Simulation summary

Crystal & Case & Theory & Remark & Fraction of the bulk polar displacement present at the slab centre, along the bulk polar direction [%] & Modulus of the in-plane polar displacement u$_{IP}$ (cations relative to anions, slab centre) [Å] & mid-slab polar offset of cations from anions in the direction of the positive surface [Å] \\
\hline
unsupported 5-cation-layer (111) slab cleaved from ferroelectric o-Hf$_{0.5}$Zr$_{0.5}$O$_2$ (Pca21) & polarization along c, Hf and Zr on alternating planes, (1×2) surface cell of 91 Å² with 3 OH⁻ bound to the positive side and 3 H⁺ to the negative side & r2SCAN+rVV10 & not checked against measurements & 126 & 0.279 & 0.237 \\